Simulation summary

compound; symmetry; case; method; remark; result
triclinic CoGa₇O₂₈Si₈(001); P1; -; r²SCAN; may be polar; E_surf 1.5 J m⁻²
perovskite CaO₃Ti; Pnma; interstitial Au atom; r2SCAN, against HSE06's band edges; -; deepest defect energy level (above the VBM or below the CBM, whichever is closer) 1.64 eV
cubic MgPt₂Sc₃(110); Fd3̄m; -; r²SCAN; -; E_surf 1.4 J m⁻²
Tm4GaS3; I4/mmm; -; r2SCAN+rVV10; -; V/N 21 Å³/atom
rhombohedral CsMn₄S₈; R3̄m; -; r²SCAN; -; "calculated density 2.92 g/cm³; decomposition energy (negative if stable) -24 meV atom⁻¹; cohesive energy per atom 3.80 eV per atom; Fermi-level density of states 0.28 per eV per atom"
hexagonal Pt₃Sc₅(0001); P6₃/mcm; -; the study of adsorption in HSE06 (starting from r2SCAN's structures); -; E_ads of CO (HSE06) -2.338 eV
triclinic Ba₂O₂₄Ti₁₁; P1̄; -; HSE; -; V/N 12 Å³/atom
Y2InSe; P63/mmc; -; r²SCAN; -; magnetization M 0.0 μB per atom